DFT results

With r²SCAN+rVV10, we obtain for ZrO₂ in the monoclinic P21/c phase (pinned to the (011) surface mesh of the polar phase at +1% biaxial strain, own lowest-energy film orientation) a σin-plane, mean (+ tensile, − compressive) of -0.1 GPa.